DFT results

orthorhombic La$_2$InSn$_2$ (Pbam) by DFT-r2SCAN → net magnetic moment μ 0.0 μB per atom
triclinic Sr$_{12}$(O$_2$)$_{13}$ (P$\bar{1}$) by G0W0 from r²SCAN, before the exciton → one-shot GW bandgap before subtracting the exciton binding energy 1.89 eV
MgNiP (F-43m) by DFT-r2SCAN → net magnetic moment μ 0.0 μB per atom
cubic Yb$_3$PbB (Pm$\bar{3}$m) by DFT-r2SCAN → crystallographic density D$_x$ 9.75 g/cm^3, energy relative to competing phases 221 meV per atom, E$_{coh}$ 3.33 eV per atom, total DOS at the Fermi energy 1.84 per eV per atom
monoclinic Cu$_4$CrF$_{15}$ (C2/c) by r²SCAN+U → crystallographic density D$_x$ 4.44 g/cm^3, energy relative to competing phases 0 meV per atom
triclinic BaYFe$_4$O$_7$ (P1) by r²SCAN+U → volume 14 Å3/atom
monoclinic NiTa$_2$Te$_2$ (P2/m) by DFT-PBE → heat of formation -0.3 eV per atom
Sr7Mn7O19 (P2/m), double counting: following, kelvin: 600 by PBEsol+DMFT at 600 K → magnetic-ion contribution to the states at the poorer edge of that gap 38 %